First-principles data

compound & case & theory & remark & Al–In distance for the bond formed in the reaction, in the product [Å] & Al–H distance for the bond formed in the reaction, in the product [Å] \\
\hline
hydrogen-covered InN(0001) & reaction AlCH3(g) + H* → AlH(CH3)* (insertion in a surface bond) at a surface In atom, 3/4 ML H, 1.30 nm² supercell & r²SCAN+rVV10 & a carrier lies partly on the slab's underside & 2.71 & 1.58 \\